First-principles data

Task: estimate the LAK on r2SCAN geometries result for a Ga atom (bonded to 5 O; 3.82 Å from the defect) at an O vacancy (charge +2; the missing O was bonded to 3 Ga; nearest metals Ga at 2.4 Å, Ga at 2.5 Å, Ga at 2.6 Å, Ga at 3.5 Å and Ga at 3.5 Å) in amorphous Ga2O3 (remark: such values missed their lab check; a learned potential made the glass; includes a lasting rearrangement of the glass).
Answer: C_Q(⁷¹Ga) -15.0 MHz

Task: estimate the HSE06 on r2SCAN geometries result for a Ga atom (bonded to 4 O; 2.43 Å from the defect) at an O vacancy holding one H (charge -1; as H on metal; the missing O was bonded to 3 Ga; nearest metals Ga at 1.4 Å, In at 2.1 Å, Zn at 2.4 Å, Ga at 3.3 Å and Ga at 3.4 Å) in amorphous In-Ga-Zn oxide (In:Ga:Zn = 1:3:2) (remark: such values missed their lab check; a learned potential made the glass; metals trap two of the electrons, and in HSE06 such forms are almost never as stable as charge +1; the sign means little, as η is near 1).
Answer: C_Q(⁷¹Ga) 21.5 MHz

Task: estimate the HSE06 on r2SCAN geometries result for a Ga atom (neighbours O at 1.84, 1.85, 1.86 and 1.95 Å; nearest metal Ga at 3.20 Å; 1.86 Å from the defect) at an O vacancy (charge +2; the missing O was bonded to 1 In and 2 Ga; nearest metals Ga at 1.9 Å, Ga at 2.0 Å, In at 2.4 Å, Ga at 3.3 Å and Ga at 3.5 Å) in amorphous InGaZnO4 of low density (4.75 g/cm³) (remark: such values missed their lab check; a learned potential made the glass).
Answer: C_Q(⁷¹Ga) 18.7 MHz and EFG asymmetry parameter η 0.52

Task: estimate the HSE06 on r2SCAN geometries result for a Ga atom (bonded to 4 O at 1.80 to 1.87 Å) in amorphous In-Ga mixed oxide with a molar In-to-Ga ratio of 1:2 (defect-free, melt-quenched sample 2) (remark: such values missed their lab check; a learned potential made the glass).
Answer: C_Q(⁷¹Ga) -12.7 MHz

Task: estimate the HSE06 on r2SCAN geometries result for a Ga atom (bonded to 5 O; 3.34 Å from the defect) at interstitial H (charge -1; as H on metal; nearest metals In at 1.8 Å, In at 2.1 Å, Ga at 3.3 Å, Zn at 3.4 Å and In at 3.6 Å) in In-Ga-Zn oxide (amorphous, 2:2:1 metal atomic ratio) (remark: such values missed their lab check; a learned potential made the glass; usually not the lowest form at this charge).
Answer: C_Q(⁷¹Ga) -16.5 MHz

Q: What does HSE06 on r2SCAN geometries give for a Ga atom (bonded to 5 O; 2.55 Å from the defect) at interstitial H (charge -1; as a hydroxyl; nearest metals Ga at 2.6 Å, Ga at 2.6 Å, Ga at 2.7 Å, Ga at 2.8 Å and Ga at 2.8 Å) in amorphous In-Ga mixed oxide with a molar In-to-Ga ratio of 1:5 (remark: such values missed their lab check; a learned potential made the glass; metals trap two of the electrons, and in HSE06 such forms are almost never as stable as charge +1; includes a lasting rearrangement of the glass)?
A: The C_Q(⁷¹Ga) is 11.7 MHz.

Q: What does HSE06 on r2SCAN geometries give for a Ga atom (bonded to 4 O at 1.82 to 1.88 Å) in In-Ga-Zn oxide (amorphous, 5:1:6 metal atomic ratio) (defect-free, melt-quenched sample 4) (remark: such values missed their lab check; a learned potential made the glass)?
A: The C_Q(⁷¹Ga) is 26.3 MHz.

Task: estimate the r2SCAN meta-GGA result for a Ga atom (bonded to 4 O; to 5 O without the defect; 2.36 Å from the defect) at an O vacancy holding one H (charge +1; as H on metal; the missing O was bonded to 2 In and 2 Ga; nearest metals In at 2.2 Å, Ga at 2.4 Å, Ga at 2.4 Å, In at 2.8 Å and Ga at 3.4 Å) in amorphous In-Ga mixed oxide with a molar In-to-Ga ratio of 1:1 (remark: such values missed their lab check; a learned potential made the glass).
Answer: C_Q(⁷¹Ga) -17.6 MHz and EFG asymmetry parameter η 0.85

Task: estimate the r2SCAN meta-GGA result for a Ga atom (neighbours O at 1.81, 1.83 and 1.84 Å; H at 1.65 Å; nearest metal Zn at 2.91 Å; 1.65 Å from the defect) at an O vacancy holding one H (charge -1; as H on metal; the missing O was bonded to 1 In, 1 Ga and 2 Zn; nearest metals Zn at 2.0 Å, Ga at 2.0 Å, In at 2.1 Å, Zn at 2.3 Å and Zn at 3.4 Å) in In-Ga-Zn oxide (amorphous, 1:1:2 metal atomic ratio) (remark: such values missed their lab check; a learned potential made the glass; it may ionize in a larger cell; metals trap two of the electrons, and in HSE06 such forms are almost never as stable as charge +1; the sign means little, as η is near 1).
Answer: C_Q(⁷¹Ga) -12.9 MHz and EFG asymmetry parameter η 0.97

Task: estimate the LAK on r2SCAN geometries result for a Ga atom (bonded to 4 O at 1.81 to 1.91 Å) (the higher in coupling of 2 such) in amorphous In-Ga oxide (In:Ga = 3:1) (defect-free, quenched sample 2) (remark: such values missed their lab check; a learned potential made the glass).
Answer: C_Q(⁷¹Ga) 20.2 MHz